First-principles data

| Formula | Space group | Functional | Result |
|---|---|---|---|
| monoclinic La4As3Se | #13 | r2SCAN+rVV10 | E_f -1.99 eV/atom |
| orthorhombic Ba2V2TeO10 | #61 | r2SCAN shifted to the HSE06 gap | energy at which direct absorption first reaches 1 per micrometre 4.36 eV; theoretical E_onset − E_g 0.09 eV; energy at which direct absorption first reaches 10 per micrometre 4.62 eV; direct absorption coefficient at 589 nm 0.00 per μm; ideal PCE at 0.5 μm absorber thickness (direct transitions only) 0.0 % |